According to r2SCAN+rVV10, C5H6BrClN4 [C2/c] has a n(Br 4p) per atom summed over filled states of 5.0, a centroid of the occupied Br 4p PDOS (E_VBM = 0) of -2.99 eV, a n(Cl 3p) per atom summed over filled states of 5.1 and a centroid of the occupied Cl 3p PDOS (E_VBM = 0) of -3.66 eV.
At the r2SCAN+rVV10 level, CoSb2O3At2 [P-1] shows a minimum Co–O interatomic distance of 1.96 Å, a minimum Sb–O interatomic distance of 2.03 Å, a minimum Co–At interatomic distance of 2.75 Å and a minimum Sb–At interatomic distance of 3.21 Å.
According to DFT (r2SCAN), AgPd(BF4)2 [C2/m] has a me* (DOS) of 16 mₑ, a Nc at 300 K of 1.6e+21 cm⁻³, an E(next same-spin CB) − E(lowest CB) of 1.24 eV, a separation between Ec↑ and Ec↓ of 1.11 eV, a m*_DOS,h of 28 mₑ and a 300 K effective density of valence-band states NV of 3.7e+21 cm⁻³.
At the r2SCAN+U+rVV10 level, LiTl2VCl5 [Cmc21] shows a ΔE_hull of 30 meV atom⁻¹, a mass density of 4.75 g/cc and an E_form (SOC) of -1.458 eV per atom.
At the DFT (r2SCAN) level, K2AmF6 [Immm] shows an Am-projected spin moment magnitude from a calculation with spin-orbit coupling of 4.38 Bohr magnetons.
According to r2SCAN+rVV10, InPS4 [P-42c] has an average QTAIM atomic volume of In of 17.8 Å^3, an average QTAIM atomic volume of P of 10.8 Å^3 and an average QTAIM atomic volume of S of 31.4 Å^3.
According to r2SCAN+rVV10, CaGa2Te4 [I-4] has a B0 of 24 GPa.
At the r2SCAN shifted to the HSE06 gap level, KMg4AsP2 [P4/mmm] shows a n(0) of 2.54, an optical dielectric constant of 6.44, an optical constant n at 589 nm of 2.80, a birefringence in the long-wavelength limit of 0.037, a Δn at 589 nm of 0.057 and an energy at which direct absorption first reaches 1 per micrometre of 2.37 eV.